Computed values

With DFT-r2SCAN, we obtain for the (101) face of stannite Cu2ZnGeSe4 (I-42m, #121) (outermost layer half a plane of Zn, subsurface Se) a surface energy γ of 0.54 J m-2.
Calculations on the (131) face of HoNiSi2 (Cmcm, #63) (outermost layer Ni, subsurface Si) with DFT-r2SCAN yield a mean in-plane tensile surface stress of 1.2 N/m.
Calculations on the (112) face of HfNiZn5 (P4/mmm, #123) (outermost layer 2 Zn, subsurface HfNiZn) with DFT-r2SCAN yield a mean in-plane tensile surface stress of 0.4 N/m.
With DFT-r2SCAN, we obtain for the (20-1) face of Ba2InIrO6 (C2/m, #12) (outermost layer In, subsurface Ba) a work function of 3.82 eV.
Calculations on the (110) face of AgHg2InS4 (I-42m, #121) (outermost layer half a plane of Hg2S2, subsurface AgInS2, from the bulk band edges) with r2SCAN+rVV10 yield a CBM depth below vacuum of 5.75 eV.
With r2SCAN+rVV10 with HSE06 band edges, we obtain for N on S's site in HfS3 (Cmcm) (site 8g at 0.2 0.91 0.25) an unpaired electron count at charge +1 of 0.00, an unpaired electron count at charge 0 of 1 and an unpaired electron count at charge -1 of 0.00.
Calculations on vacancy-mediated Pd self-diffusion in Pd4AgBi (C2/m, #12) (path: the easiest that leads in all three directions) with r2SCAN on a learned potential's paths yield a migration energy for three-dimensional diffusion of 1.03 eV.
With DFT-r2SCAN, we obtain for a randomly substituted solid solution of Lu1.5Ho0.5Ge2O7 (P41212, #92) a V/N of 12.7 Å³/atom.